YLa₄Sb₅ (space group I4/m, no. 87) was studied in r2SCAN+rVV10, where its shear modulus equals 34.1 GPa, its Young's modulus equals 85.7 GPa, its Poisson ratio equals 0.26, its density equals 6.16 g/cm³, its hydrostatic bulk modulus equals 58.6 GPa and its universal anisotropy index equals 1.5.
IrSr₄O₆ (space group R3̄c, no. 167) was studied in HSE06, where its theoretical least direct gap equals 1.45 eV.
Within r2SCAN, MgPd2Al5 (space group Immm) is found to have a unscreened plasma energy of free electrons of 5.69 eV, a least unscreened plasma energy over polarisations of 4.94 eV, a lowest plasmon of 15.83 eV, a plasmonic quality −ε1/ε2 at 633 nm of 0.36, a sunlight absorbed by an opaque piece of 32 % and a daylight through a 10 nm film of 21 %.
Pd₈V₂Ta (space group C2/m, no. 12) was studied in r2SCAN, where its nearest neighbours (V–Pd) equals 2.65 Å, its nearest neighbours (Pd–Pd) equals 2.72 Å and its nearest neighbours (Ta–Pd) equals 2.74 Å.